Computed values

| formula | symmetry | case | functional | remark | result |
|---|---|---|---|---|---|
| C6F4I2 | P2_1/c | -2% isotropic strain within the (001) plane | DD-r2SCANH | - | computed band gap 5.63 eV |
| Pb3In2O5Se | P4/mmm | on the lattice of Ba3In2O5Se | EV93 | - | electron effective mass 0.22 m_e |
| Ga3PAs2 | I-4m2 | - | DFT (PBEsol) | - | computed band gap 0.84 eV |
| Sn3Si3N8 | C2 | - | evGW@r2SCAN | - | computed band gap 3.15 eV |
| ordered In0.75Ga0.25P | R-3m | under 3 GPa | AM05 | doubtful | density of states within about 0.2 eV of the Fermi level 0.472 states/eV per atom |
| MnIr5Ta2 | Amm2 | - | DFT (PBEsol) | - | magnetic moment 0.27 μB/atom |
| VKHFI2 | Pmmm | - | TASK | - | magnetic moment 0.33 μB/atom |
| Hf4BP3 | Pm-3m | - | r2SCAN meta-GGA | - | Poisson's ratio (Hill average) 0.246; longitudinal speed of sound in a polycrystal 5.401 km/s; transverse speed of sound in a polycrystal 3.135 km/s; elastic Debye temperature 403.6 K |